Q: What does DFT (PBEsol) give for L12 PtNi3 (Pm-3m) (+0.5% biaxial strain in the (001) plane)?
A: The electronic DOS in a window of about ±0.2 eV centered on the Fermi energy is 1.610 states/eV per atom, the avg. Fermi velocity v_F is 2.577 10⁵ m/s, the spin polarization near E_F is -62.90 %, the max. atomic spin moment m_s is 0.719 μB, the strain energy E_s is 0.542 meV per atom and the average in-plane stress (tensile positive) is 1.448 GPa.

Q: What does AM05 give for Mg5ZnS2Se2Te2 (P1) (remark: doubtful: it includes the strain energy of another functional's geometry)?
A: The E_mix (ref. Zn3SSeTe and Mg3SSeTe, both Cm) is 15.59 meV per atom.